According to DFT-PBEsol, WO3 (space group Pm-3m, #221) (-1% biaxial strain in the (001) plane) (remark: without LO-TO splitting) has a highest zone-center phonon frequency of 602 cm-1.